Simulation summary

crystal	space group	system	functional	remark	ω_max(Γ) [1/cm]	measured
PbSnSeS	Pmm2	+3% biaxial strain in the (100) plane	PBEsol	without LO-TO splitting	200	-
RbAuICl	R3m	-	PBEsol	without LO-TO splitting	322	-
Lu3CuO6	P-1	-	HSE06	without LO-TO splitting	656	-
CaHe2SnF6	Fm-3m	-	PET-MAD-S 1.6 (machine-learned potential)	without LO-TO splitting	603	-
CuC4N3	Ima2	lattice parameters set to AgC4N3 values	rVV10	without LO-TO splitting	2142	-
HfS3	P21/m	+4.5% uniaxial strain along [010]	rVV10	without LO-TO splitting	493	unstrained HfS3 (P21/m): highest zone-centre phonon = 525 cm⁻¹ (Bu diatomic S-S stretch, infrared transmission)
Na2LaInTe4	P2/m	-	PBEsol	without LO-TO splitting	161	-
In4GaP4Bi	Imm2	-	r²SCAN	without LO-TO splitting	328	-
Rb3NaI8	Cm	-	r²SCAN	without LO-TO splitting	154	-
Ti2Ru3AgAl2	I-4m2	-	PBEsol	without LO-TO splitting	376	-
Sc2GaAlN4	P4/mmm	external pressure of 1.5 GPa	PBEsol	without LO-TO splitting	729	-
CsRbK4Te2H2	I4/mmm	-3% strain applied along the [110] axis	r²SCAN	without LO-TO splitting	870	-
IrGe	P2_13	-	HSE06	without LO-TO splitting	228	-
Ba2Au2Sn	Immm	under biaxial strain of -1.5% in the (100) plane	r²SCAN	without LO-TO splitting	110	-
Au2Ga2S3Se	C2	-	PBEsol	without LO-TO splitting	344	-
NbMo5PtCu	Pmm2	-	PET-MAD-S 1.6 (machine-learned potential)	without LO-TO splitting	273	-
Hf2TiN2	R-3m	+1.12% [0001]/[1-100] shear strain	PBEsol	without LO-TO splitting	515	-
HgBeS2	Cm	-	PET-OMat-S (machine-learned potential)	without LO-TO splitting	535	-
Cd2ZnTe3	Imm2	-	r²SCAN	without LO-TO splitting	171	-
CuIn3As2S2	P-4m2	-	HSE06	without LO-TO splitting	299	-
CuAl3As2Te2	P-4m2	-	r²SCAN	without LO-TO splitting	378	-
Ru2CuAl3	Cmmm	-	PBEsol	without LO-TO splitting	391	-
YInOSe2	P4/nmm	-	LDA	without LO-TO splitting	502	-
MgO2	Pa-3	-1.5% biaxial strain in the (001) plane	HISS	without LO-TO splitting	1061	-